Calculated properties

compound, space group, system, functional, remark, result
Al diffusion along the coincidence interface of Cu(001) with TiN(001), -, "matched at 13:9 surface cells, rotated by 33.7°, TiN strained by 1.5% and 1.5%", GGA-PBEsol, the same calculation in r2SCAN missed its lab check; an idealized interface, migration energy of the Al–vacancy pair on Cu sites along [110] 1.08 eV; migration energy of the Al–vacancy pair on Cu sites along [-110] 1.08 eV; activation energy for migration of the Al interstitial or interstitialcy along [110] 1.18 eV; activation energy for migration of the Al interstitial or interstitialcy along [-110] 1.18 eV
"hydroxylated wurtzite ZnO(0001), with 5.6 bridging OH per nm²", -, "reaction O-H* + InCl3 → O-InCl2* + HCl (first ligand exchange), 1.08 nm² supercell", r2SCAN+rVV10, this method missed its lab check on barriers; the polar slab has an unscreened field; the saddle may be that of another motion, barrier height above an intermediate 2.30 eV; E(TS) − E(separated reactants) -1.47 eV; ΔE‡_rev (from an intermediate) 1.09 eV; overall energy barrier including desorption (largest rise from any state to a subsequent one) 2.76 eV
amorphous indium gallium oxide with an atomic In:Ga ratio of 2:1, -, "In atom (with a share of the trapped electrons; neighbours O at 2.11, 2.12 and 2.15 Å; nearest metal In at 2.75 Å; 1.8 Å from the defect) at an O vacancy (charge 0; the missing O was bonded to 4 In; nearest metals In at 1.8 Å, In at 2.1 Å, In at 2.3 Å, In at 2.7 Å and Ga at 3.7 Å)", HSE06 ΔSCF on r2SCAN geometries, not checked against measurements; a learned potential made the glass, In 3d XPS binding energy shift vs. the mean over In atoms in the defect-free film 0.00 eV
hexagonal Ta2AlC, P63/mmc, "boron trapped by the aluminum vacancy, B with 4 Al and 6 Ta neighbors, incl. vacancy formation, μ_B from α-rhombohedral B, μ_Al from pure Al", RPBE on rescaled r2SCAN geometries, not checked against measurements, heat of solution without zero-point correction 2.49 eV
film of Al2O3 on SiO2-covered Si(001), -, O atom (bonded to 2 Si at 1.62 to 1.64 Å with an angle of 157°; 1.6 Å from the defect's centre; 0.1 Å into the Si from the Si/SiO2 interface at the channel's upper face) at a Si dangling bond (backed by two Si and one O) (charge 0; spin moment 1 μB; 0.6 Å into the Si from the Si/SiO2 interface at the channel's upper face) in a stack, HSE06, one small model of the interface, IAO-derived net atomic charge q(O) in the ground state -0.90 e
a shorted capacitor of wurtzite Al0.86B0.14N (0001) between Si-ended CoSi2(111) electrodes, -, "8 cation planes thick, ordered alloy with zigzag chains of the rarer cation, fluorite-type CoSi2 strained to fit the film, abrupt single-domain model, planes counted from the interface that the polarization points away from", r2SCAN+rVV10, not checked against measurements; the electrode is strained by up to 7.1%; an electrode reconstructed, average Bader charge of the cations in cation plane 7 2.37 e; average Bader charge of the cations in cation plane 8 2.25 e
hydroxylated monoclinic ZrO2 (-111) with a bridging OH density of 4.5 nm⁻², -, "reaction O-Zr(NEt2)3* + H2O → O-Zr(NEt2)2(OH)* + HNEt2 (co-reactant's ligand exchange; following O-H* + Zr(NEt2)4 → O-Zr(NEt2)3* + HNEt2; the grafted Zr is bonded to two O of the surface), 1.33 nm² supercell", HSE06-D3(BJ)//r2SCAN+rVV10, -, theoretical pre-reaction bandgap of the thin slab with surface states included 3.96 eV; vacuum-aligned highest occupied eigenvalue of the initial slab -5.31 eV; slab LUMO energy relative to vacuum before the reaction step -1.35 eV; theoretical thin-slab Eg at the TS including surface states 4.09 eV
am-In2O3, -, "In atom (bonded to 4 O; to 5 O without the defect; 2.19 Å from the defect) at an O vacancy with one H 3.8 Å away (charge -1; as H on metal; the missing O was bonded to 3 In; the metals nearest to the vacant site are In at 1.8 Å, In at 1.9 Å, In at 2.2 Å, In at 3.5 Å and In at 3.5 Å)", LAK on r2SCAN geometries, "such values missed their lab check, which had only other elements; a learned potential made the glass; it may ionize in a larger cell; metals trap two of the electrons, and in HSE06 such forms are almost never as stable as charge +1", ¹¹⁵In nuclear quadrupole coupling constant (C_Q) -365 MHz
gas-phase dissociative ionization e⁻ + W(CO)4(NMe3) → W(CO)4 + NMe3⁺ + 2 e⁻, -, -, ωB97M-V//ωB97X-D3(BJ), not checked against measurements, thermochemical reaction threshold ΔE(0 K) 9.45 eV
a-SiO2 with CH3 bonded to surface Si at 4.1 groups/nm², -, "surface Si atom (bonded to 2 O and C, and to O of the adsorbate; 0.4 Å below the adsorbate-free surface's top heavy atom) beside reacted Hf(OiPr)4 (split into C9H21HfO3 (on O) and C3H7O (on Si)), 0.34 nm⁻² coverage", r2SCAN ΔSCF on r2SCAN+rVV10 geometries, "its lab check passed, but had no case like this; one small patch, and a learned potential made the glass; other products may be lower", "Si 2p3/2 binding energy (referenced to the vacuum level of the adsorbate-free surface, calibrated to one measured line) 107.38 eV; Si 2p3/2 relative binding energy (substrate line set to zero) -0.71 eV; initial-state Si 2p3/2 chemical shift referenced to the substrate signal -0.58 eV; core-hole screening contribution to the Si 2p3/2 BE shift relative to the substrate signal -0.13 eV"
reaction SiH3N(CH3)2* → SiH2N(CH3)2* + H* on Si-terminated PtSi(011) (axes b < a < c) precovered with 3.8 CH2CHCH2 per nm², -, surface cell area 1.58 nm², harmonic transition-state theory on optB88-vdW//rev-vdW-DF2, "the same calculation in rev-vdW-DF2 missed its lab check on clean surfaces' barriers; any barrier to entering the layer is left out; may be too fast, as any rise to the separated fragments isn't counted", "log10 γ (reaction probability per gas-phase collision with the surface, no blocking by the layer, 300 °C) -5.4"
beta-Si3N4, P63/m, "Hf on Si's site next to Hf on Si's site, in its lowest form at each charge", r²SCAN, the supercell may bias an open shell's anisotropy; not checked against measurements, "lowest principal value of the force dipole tensor at defect charge q = -1, Fermi level at the top of the valence band (positive when it dilates the crystal) 28.3 eV; intermediate principal value of the force dipole tensor (elastic dipole, positive for dilation of the crystal) in the -1 charge state, EF at the valence band top 39.0 eV; highest elastic dipole principal value for the defect with charge -1, Fermi level at the top of the valence band (expansion positive) 54.2 eV"
"slab model of the antipolar orthorhombic Pbca Hf0.5Zr0.5O2 (201) surface (free-standing, 8 cation layers)", -, "indexing cell: 10.0 × 5.2 × 5.1 Å, cation order: alternating Hf/Zr planes, H2O coverage: 6 per 75 Å² cell on each face", LDA on r2SCAN+rVV10 geometries, not checked against measurements; some molecules are loosely bound and turn easily; sensitive to the arrangement of H, absolute vacuum-level difference between the two surfaces 0.21 eV
an extra Nb atom in hydrogenated amorphous silicon carbonitride (SiCN:H) with 39% H, -, "charge +3, Fermi level at mid-gap, mean over cells' lowest sites", HSE06 on r2SCAN geometries, not checked against measurements; the glass is a bond-switching model; the glass settled further in some cells, insertion energy relative to an isolated Nb atom -0.14 eV
TiN(111)/o-Hf0.5Zr0.5O2/TiN(111) heterostructure with extra O at an areal density of 5.6 nm⁻², -, O atom (bonded to 2 Ti at 2.02 Å and 2 Zr at 2.08 to 2.80 Å; 2.3 Å from the defect's centre; 1.4 Å outside the electrode's outer plane that the polarization points away from) at interstitial F (2.1 Å into the orthorhombic Hf0.5Zr0.5O2 from the electrode's outer plane that the polarization points away from) in a stack, r²SCAN, one small model of the interface; the oxide has a head-to-head domain wall, net atomic charge of O from Bader analysis of the ground state -1.32 e
amorphous InGaZnO4 after 0.9 per nm² O-to-2 F replacements on the bare surface, -, "recoil ejection of F from the surface, kick along the outward normal to the F atom, which has 1 F-In and 1 F-Ga bonds to the surface and is outermost, 1.16 nm² cell at 0 K, one trajectory after a recoil of 6.613 eV", r2SCAN molecular dynamics, a learned potential made the glass, potential energy change at 6.74 fs 0.99 eV; potential energy change at 14.35 fs 2.49 eV; potential energy change at 21.78 fs 3.50 eV; potential energy change at 32.32 fs 4.34 eV; potential energy change at 44.68 fs 4.77 eV; potential energy change at 58.57 fs 4.98 eV